Simulation summary

HSE06 gives rhombohedral ordered Mg$_{0.5}$Hg$_{0.25}$Zn$_{0.25}$S in R3m, no. 160 a calculated band gap of 2.12 eV.

r2SCAN gives trigonal Ba$_{2}$SH$_{2}$ in P-3m1, no. 164 (3 GPa) a calculated band gap of 2.42 eV.

Hartree-Fock gives AgLi2LaP2 in P-3m1 (+3% uniaxial strain along [0001]) a calculated band gap of 5.90 eV.

HSE06 predicts that tetragonal rubidium magnesium silver telluride (RbMgAgTe$_{2}$) in I-4m2, no. 119 (+1% [001] uniaxial strain, lateral dimensions fixed) has a calculated band gap of 2.30 eV.

r2SCANh gives Au2InAlS2Se2 in C2 (-3% biaxial strain in the (010) plane, other dimensions held) a calculated band gap of 2.72 eV.

HSE12s gives monoclinic Sn$_{3}$Se$_{2}$Te in P2$_{1}$/m, no. 11 (same cell size and shape as Pb$_{3}$Se$_{2}$Te) a calculated band gap of 0.49 eV.

HSE06 predicts that hexagonal V$_{4}$ZnGeC$_{2}$ in P-6m2, no. 187 has a calculated band gap of 0.00 eV.

HISS+SOC gives CuAgZnSiSe4 in I-4 a calculated band gap of 1.89 eV.

PBEsol gives monoclinic Sn$_{5}$Ge$_{4}$Si$_{3}$ in Cm, no. 8 a calculated band gap of 0.00 eV.

QSGW predicts that LiSrP in P-6m2 has a calculated band gap of 1.93 eV.

Experiment gives unstrained SiC (β (cubic, 3C), F-43m) a band gap of 2.3 eV. HSE06 predicts that 3C-carborundum in F-43m, no. 216 ((111) plane strained biaxially by +1%, remaining dimensions unchanged) has a calculated band gap of 2.27 eV.

HSE06+D3(BJ) gives monoclinic C$_{2}$H$_{3}$AuClN in P2$_{1}$/m, no. 11 a calculated band gap of 4.58 eV.